First-principles data

We ran r²SCAN on LiNdGeO4 (space group Pbcn) and found that its shear modulus μ is 69 GPa and its elastic modulus is 178 GPa. We ran r²SCAN on Cu$_5$Ni$_4$ (space group #139) and found that its shear modulus μ is 73 GPa and its elastic modulus is 193 GPa. We ran HSE on La$_2$O$_7$Ti$_2$ (space group #36) and found that its calculated smallest direct band-gap energy E$_g$,dir is 4.54 eV. As measured, La2O7Ti2 (P21) has an optical gap of 4.0 eV. When Ca$_5$Pt$_3$ (space group #140) is calculated with r²SCAN+rVV10, the calculated density is 6.85 g/cm^3, the ΔE vs. competing phases is 25 meV atom⁻¹, the E$_{coh}$ per atom is 4.49 eV/atom and the N(E$_F$) is 0.30 per eV per atom. When Mg2SeS (space group I-42d) is calculated with r²SCAN+rVV10, the shear modulus μ is 19 GPa and the elastic modulus is 51 GPa. When CN$_3$Zr$_4$ (space group #65) is calculated with r²SCAN, the area-weighted mean surface energy from the Wulff construction is 1.63 J/m^2, the flatness of the Wulff polyhedron is 1.01, the elongation of the equilibrium crystal shape is 1, the Wulff crystal sphericity is 0.81 and the ΔE$_f$ (5 nm particle) is -1.556 eV/atom. When Al$_3$Ca$_{12}$Fe$_4$GaO$_{48}$Si$_4$Zr$_8$ (space group #5) is calculated with r²SCAN+U, the bulk elastic modulus is 132 GPa. When C$_{28}$OY$_{16}$ (space group #1) (NM calculation) is calculated with r²SCAN, the heat of formation is -0.51 eV/atom.